crystal, space group, system, functional, result
PbF3, Fm-3m, -, PBEsol, volume 22.6 Å³/atom
NiPtCu12, P-1, -, PBEsol, bulk modulus 180 GPa
(100) RuCo2Cu surface, I-4m2, 3.5 Å thick, PBEsol+DMFT, largest lasting moment of a d shell in the paramagnet 1.498 μB; largest instantaneous moment of a d shell 1.848 μB; mass enhancement of the quasiparticles 3.248
Lu5Rh3, P6_3/mcm, "neutral V_Lu center (8-fold site), 32 atoms per supercell", PBEsol, density of states within about 0.4 eV of the Fermi level 0.617 states/eV per atom